{"compound": "gaseous ZrI", "method": "ωB97M-V//PBE0-D3(BJ)", "remark": "spin-orbit coupling is treated only roughly", "broken-symmetry (BS) doublet energy referenced to the quartet [kJ mol⁻¹]": 12.1}
{"compound": "a shorted capacitor of polar (Pca21) Hf0.5Zr0.5O2 (001) between Mo(110) electrodes", "system": "8 cation planes thick, ordered alloy, bcc Mo strained to fit the film, abrupt single-domain model, polarization counted from cubic fluorite, with 1/2 O added for each outermost cation at its top interface, polarized toward the top interface", "method": "PBEsol with a finer k-mesh on r2SCAN+rVV10 geometries", "remark": "not checked against measurements; includes any change in the interface's reconstruction", "uncorrected reaction energy for adding oxygen to the stoichiometric interface from O₂ at 0 K [eV per O added]": -4.24}
{"compound": "bulk solid GaF₃", "space_group": "R-3c", "system": "etch reaction GaF3(s) + 2 HCl(g) → GaFCl2(g) + 2 HF(g)", "method": "RPBE//r2SCAN+rVV10", "remark": "only r2SCAN+rVV10 has a lab check's verdict", "overall reaction energy per atom removed [eV]": 0.38}
{"compound": "pristine, atomically flat bcc Mo(310)", "system": "primitive in-plane cell", "method": "DFT-r2SCAN", "remark": "not checked against measurements", "probability of electron reflection into another band": 0.42}
{"compound": "amorphous HfO₂ with 6.7 OH/nm²", "system": "reaction O-H* + MoO2Br2 → O-MoO2Br* + HBr, lateral cell area 1.19 nm², under 10 Pa of gas", "method": "transition-state theory on rev-vdW-DF2//r2SCAN+rVV10", "remark": "this method missed its lab check on sticking probabilities; one patch of a glass that a learned potential made; with estimated vibrations", "Arrhenius parameter Ea for the rate constant from the adsorbed state at 250 °C [eV]": 0.77, "log10 of the surface reaction rate constant relative to the adsorbed state, k in s⁻¹, T = 250 °C": 5.7, "log10 of the reverse rate constant in s⁻¹ at 250 °C": 8.8, "log10 of the fraction of impinging molecules that react at 250 °C": 0.0}
{"compound": "HfCl₄···SiCl₂ reactant complex on the gas-phase insertion pathway to Hf(SiCl₃)Cl₃", "system": "spin-zero state", "method": "ωB97M-V//ωB97X-D3(BJ)", "remark": "not checked against measurements", "enthalpy at 298 K with respect to the infinitely separated reactants [kJ mol⁻¹]": -69.7}
{"compound": "Si0.5Ge0.5(100)-(2×1), with one H on each dimer atom, then modified (added HCl: 0.8 per nm²)", "system": "recoil ejection of SiH2 from the surface, kick along the outward normal to the group SiH2 as a whole, which has 2 Si-Si bonds to the surface and whose Si lies 1.84 Å below the highest atom, 1.22 nm² cell at 0 K", "method": "DFT-r2SCAN", "remark": "on a coarse k-mesh that may miss the band edges", "calculated pre-recoil slab bandgap [eV]": 1.75}
{"compound": "romarchite (OSn)", "system": "Fe_Sn, best-case growth conditions for incorporation, μ_Fe = -0.03 eV and μ_Sn = 0 eV with the elemental standard states as zero", "method": "r2SCAN+rVV10 with HSE06 band edges", "remark": "an unsure finite-size correction; not checked against measurements", "formation energy at the VBM for charge state +1 [eV]": 1.38, "formation energy at the VBM for charge state 0 [eV]": 0.77, "defect formation energy at mid-gap [eV]": 0.77}
{"compound": "bare TiN(100)", "system": "reaction MoF6 → MoF5* + F* at a full inhibitor layer of 3-hexyne (bound by hexyne → C6H9* + ½ H2; 2.8 per nm²), less one molecule per cell,, 1.78 nm² cell, gas at 10 Pa", "method": "transition-state theory on optB88-vdW//r2SCAN+rVV10", "remark": "not checked against measurements; an unconfirmed saddle; its electronic state is in doubt; with estimated vibrations", "Arrhenius parameter Ea for the rate constant from the adsorbed state at 400 °C [eV]": 0.49, "log10 of the surface reaction rate constant relative to the adsorbed state, k in s⁻¹, T = 400 °C": 9.6, "log10 of the reverse rate constant in s⁻¹ at 400 °C": -2.0, "log10 of the fraction of impinging molecules that react at 400 °C": 0.0}
{"compound": "InGaZnO4 (R3m) with Si on 11.1% of the In sites (1.4×10²¹ cm⁻³)", "system": "crystal with Ga and Zn in separate layers, periodic array of neutral dopants, at the undoped r2SCAN lattice, no spin-orbit coupling", "method": "LAK on r2SCAN geometries", "remark": "not checked against measurements", "free-electron-to-donor ratio n/ND": 1}
{"compound": "AlIr", "space_group": "Pm3̄m", "system": "free-standing [110] NW (diameter 0.8 nm), Al₈Ir₈ per period, 16 atoms in total", "method": "DFT-r2SCAN", "Fermi-level DOS per atom [states/(eV atom)]": 0.339}
{"compound": "surface-hydroxylated (0001) α-Al₂O₃ (areal density of bridging OH = 15.3 nm⁻²)", "system": "surface O atom (bonded to H and Al, and to B of the adsorbate; donating 2 H bonds to O; 0.3 Å above the adsorbate-free surface's top heavy atom) beside intact adsorbed BMe3, θ = 0.73 nm⁻²", "method": "r2SCAN+rVV10", "O–H bond length [Å]": 0.98, "O–Al bond length [Å]": 1.91, "r(O_surf–B_ads) [Å]": 1.70, "shortest H···acceptor distance for H-bonds donated to O [Å]": 1.97}
{"compound": "SiClCH3 adsorbed on Si-terminated ZrSi2(021) (axes c < a < b)", "method": "rev-vdW-DF2", "nearest-neighbour distance from adsorbate Si to surface Si [Å]": 2.42, "shortest interfacial Si–Zr bond, adsorbate Si to surface Zr [Å]": 3.29, "carbon–hydrogen bond length in the adsorbate [Å]": 1.10, "carbon–silicon bond length in the adsorbate [Å]": 1.88, "silicon–chlorine bond length in the adsorbate [Å]": 2.13}
{"compound": "amorphous SiO₂ after drying, with 1.4 free OH/nm² and exposed, strained Si centers", "system": "C atom (in C4H10O3P; bonded to 2 H, C and P) of reacted BuPO3H2 (split into C4H10O3P (on Si) and H (on O)), θ = 0.69 nm⁻²", "method": "PBEsol ΔSCF on r2SCAN+rVV10 geometries", "remark": "its lab check passed, but had no case like this; one small patch, and a learned potential made the glass; the surface is metastable, as it has a lower form; other products may be lower", "C 1s core ionization energy (relative to the vacuum level of the surface with no adsorbate, calibrated using one experimental peak) [eV]": 291.14}
{"compound": "gas-phase dissociative ionization e⁻ + BMeF2 → BMeF + F⁺ + 2 e⁻", "method": "r2SCAN-D4//ωB97X-D3(BJ)", "remark": "not checked against measurements", "thermochemical threshold Eth(0 K) [eV]": 24.75}
{"compound": "amorphous In-Ga-Zn oxide (In:Ga:Zn = 4:2:3)", "system": "Zn atom (bonded to 4 O at 1.89 to 2.19 Å), defect-free, quenched sample 1", "method": "DFT-r2SCAN", "remark": "such values missed their lab check; a learned potential made the glass", "⁶⁷Zn quadrupolar coupling constant C_Q [MHz]": -26.2, "electric field gradient asymmetry parameter": 0.53}